DFT results

1. BaIr2P4 (space group I4/mmm), (100) surface: r2SCAN work function 3.78 eV
2. ScNi4Si (space group Cmmm), (100) surface, no spin: r2SCAN work function 4.33 eV
3. BaFeO$_{3}$(101) (space group I4/mmm, #139): r2SCAN work function 5.04 eV
4. Ti$_{2}$MnCu$_{2}$Hg$_{2}$(001) (space group I4/mmm, #139): r2SCAN work function 4.36 eV
5. Pt2Zn (space group P2/m), (101) surface: r2SCAN work function 5.26 eV
6. Ti$_{2}$Pd$_{5}$(010) (space group C2/c, #15): r2SCAN work function 4.50 eV
7. Ag$_{2}$Te$_{2}$S(20-1) (space group C2/m, #12): r2SCAN+rVV10 work function 5.12 eV
8. HfAsN(130) (space group Cmcm, #63): r2SCAN work function 4.18 eV
9. BaYO2 (space group R-3m, No. 166), (01-12) face: r2SCAN+rVV10 work function 2.93 eV
10. SiTe2 (space group P-3m1), (01-13) surface: vdW-DF-cx work function 4.82 eV
11. MgHf4Nb6Sn4C8 (space group P2/m), (001) surface: r2SCAN work function 4.14 eV
12. CuRuO$_{2}$(01-12) (space group R-3m, #166): LDA work function 4.41 eV
13. CaTbPd$_{2}$P$_{2}$(10-14) (space group P6$_{3}$/mmc, #194): r2SCAN work function 3.91 eV
14. Li$_{3}$Ta$_{8}$Ir$_{8}$Al$_{3}$Sn$_{5}$(100) (space group Pmm2, #25): r2SCAN work function 4.11 eV
15. V$_{2}$Re(102) (space group I4/mmm, #139): LDA work function 4.66 eV
16. Cu$_{12}$Al(321) (space group Im-3, #204): r2SCAN work function 4.45 eV
17. V$_{6}$ReFe(112) (space group I4/mmm, #139): r2SCAN work function 3.91 eV
18. PtSiSb (space group Pbca), (001) surface: r2SCAN work function 5.03 eV
19. Ir$_{5}$Si$_{4}$(132) (space group P4/m, #83): r2SCAN work function 4.91 eV
20. AcPaC$_{2}$(10-17) (space group R-3m, #166): r2SCAN+rVV10 work function 2.26 eV
21. OsInGa (space group Fdd2), (110) surface: r2SCAN+rVV10 work function 4.43 eV
22. Ti$_{2}$TaO$_{3}$(10-10) (space group P-62m, #189): r2SCAN work function 3.74 eV
23. BaSrIr(100) (space group P2$_{1}$/m, #11): r2SCAN+rVV10 work function 2.53 eV
24. V$_{3}$Si$_{5}$As(20-1) (space group C2, #5): r2SCAN+rVV10 work function 4.46 eV